Computed values

[MS1] AlLiO2 (Aem2, orthorhombic) (remark: doubtful: it includes the strain energy of another functional's geometry): energy relative to the I-42d order = 92.33 meV/atom
[LDA] AlCuSe2 (Pmm2, orthorhombic) (remark: doubtful: it includes the strain energy of another functional's geometry): energy relative to the I-42d order = 9.800 meV/atom
[LAK] Mg2STe (P-4m2, tetragonal) (remark: doubtful: it includes the strain energy of another functional's geometry): energy relative to the I-42d order = 27.92 meV/atom
[r2SCANh] BeSiSb2 (Aem2) (remark: doubtful: it includes the strain energy of another functional's geometry): energy relative to the I-42d order = 29.15 meV/atom
[HSE06] AlBi2Ga (Aem2, orthorhombic) (remark: doubtful: it includes the strain energy of another functional's geometry): energy relative to the I-42d order = -0.543 meV/atom
[HSE06] AgGaSe2 (Aem2) (remark: doubtful: it includes the strain energy of another functional's geometry): energy relative to the I-42d order = 49.91 meV/atom
[r²SCAN] CuInS2 (Aem2, orthorhombic): energy relative to the I-42d order = 34.57 meV/atom
[revTPSS] CdSnSb2 (Amm2) (remark: doubtful: it includes the strain energy of another functional's geometry): energy relative to the I-42d order = 42.96 meV/atom
[HSE06] ZnGeAs2 (Pmm2) (remark: doubtful: it includes the strain energy of another functional's geometry): energy relative to the I-42d order = 30.74 meV/atom
[PBEsol+D3(BJ)] Al2AsP (P-4m2, tetragonal) (remark: doubtful: it includes the strain energy of another functional's geometry): energy relative to the I-42d order = 4.412 meV/atom
[HSE06] AgAlS2 (P-4m2) (remark: doubtful: it includes the strain energy of another functional's geometry): energy relative to the I-42d order = 37.91 meV/atom
[HSE06] InAlBi2 (Pmn21) (remark: doubtful: it includes the strain energy of another functional's geometry): energy relative to the I-42d order = 4.794 meV/atom
[SOGGA] GaNiSe2 (Pmn21, orthorhombic) (remark: doubtful: it includes the strain energy of another functional's geometry): energy relative to the I-42d order = 19.41 meV/atom
[MACE-MPA-0 (machine-learned potential)] AgInTe2 (P-4m2, tetragonal): energy relative to the I-42d order = 6.267 meV/atom
[r²SCAN] Bi2GaIn (Amm2, orthorhombic) (remark: doubtful: it includes the strain energy of another functional's geometry): energy relative to the I-42d order = 9.018 meV/atom
[PET-OMat-S (machine-learned potential)] AgInSe2 (Pmn21): energy relative to the I-42d order = 55.90 meV/atom
[SevenNet-0 (machine-learned potential)] Al2PSb (Ama2, orthorhombic): energy relative to the I-42d order = 16.34 meV/atom
[TM] AsGa2Sb (Aem2, orthorhombic) (remark: doubtful: it includes the strain energy of another functional's geometry): energy relative to the I-42d order = 1.098 meV/atom
[r²SCAN] As2SnZn (Pmm2, orthorhombic): energy relative to the I-42d order = 3.094 meV/atom
[PBEsol] CdTe2Zn (Aem2, orthorhombic): energy relative to the I-42d order = 2.247 meV/atom
[WC] CuAsN2 (P1) (remark: doubtful: it includes the strain energy of another functional's geometry): energy relative to the I-42d order = 145.9 meV/atom
[r²SCAN] chalcopyrite CdGeP2 (I-42d), I-4 order (remark: doubtful: it includes the strain energy of another functional's geometry): energy relative to the I-42d order = -0.001 meV/atom
[PBEsol] In2SnSe (Amm2): energy relative to the I-42d order = 45.86 meV/atom
[PET-OMat-S (machine-learned potential)] AgAlSe2 (Cm, monoclinic): energy relative to the I-42d order = 157.1 meV/atom
[LDA] CdSnAs2 (Pmn21) (remark: doubtful: it includes the strain energy of another functional's geometry): energy relative to the I-42d order = 44.22 meV/atom
[LDA] AgTe2Zn (Amm2, orthorhombic) (remark: doubtful: it includes the strain energy of another functional's geometry): energy relative to the I-42d order = -5.113 meV/atom
[RPA@r2SCAN] GaLiS2 (P-4m2, tetragonal) (remark: doubtful: it includes the strain energy of another functional's geometry): energy relative to the I-42d order = 17.52 meV/atom
[LDA] As2CdSi (Cm, monoclinic) (remark: doubtful: it includes the strain energy of another functional's geometry): energy relative to the I-42d order = 160.5 meV/atom